{"formula": "interstitial H near the interface of monoclinic ZrO2(001) on amorphous SiO2", "case": "6.3 Å into the amorphous SiO2 from interface 1, bonded to 1 O at charge +1, bonded to 1 Si at charge -1", "xc": "HISS", "remark": "one site in one model; shallow levels aren't counted; its depth differs with its charge", "stable charge with the Fermi level at the VBM of monoclinic ZrO2 [e]": 1, "stable charge with the Fermi level at the CBM of monoclinic ZrO2 [e]": -1}